Calculated properties

According to HSE06 on r2SCAN geometries, an O atom (bonded to 3 In; 2.72 Å from the defect) at an O vacancy holding two H (charge +2; as one H on metal and a hydroxyl; the missing O was bonded to 2 In and 1 Ga; nearest metals Ga at 1.9 Å, In at 2.0 Å, In at 2.3 Å, Ga at 3.3 Å and Zn at 3.6 Å) in a-InGaZnO4 obtained at a quenching rate of 3 K ps⁻¹ (remark: such values missed their lab check; a learned potential made the glass) has a quadrupole coupling C_Q of ¹⁷O of 3.61 MHz.